compound	system	theory	remark	lower limit of log10 of the uptake rate on Si3N4 over that on SiO2 (150 °C)	lower limit of log10 of the uptake rate on Si3N4 over that on SiO2 (250 °C)	upper limit of log10 of the uptake rate on Si3N4 over that on SiO2 (150 °C)	upper limit of log10 of the uptake rate on Si3N4 over that on SiO2 (250 °C)
amorphous Si3N4 with 4.3 NH2 and 4.3 NH per nm² versus amorphous SiO2 with 4.1 OH per nm²	initial uptake of (ethylcyclopentadienyl)(pyrrolyl)ruthenium with no inhibitor, precursor at 10 Pa	transition-state theory on HSE06-D3(BJ)//r2SCAN+rVV10 (no better than guessing on published processes)	r2SCAN+rVV10 missed its lab check on sticking probabilities; first steps on ideal surfaces, not a film's selectivity; one patch of a glass that a learned potential made; the limits are for a further step that takes 1 s or no time; the slab has a lower form; this approach missed its lab check on selectivity; uptake on SiO2 is rough	-17.2	-14.0	-11.0	-8.9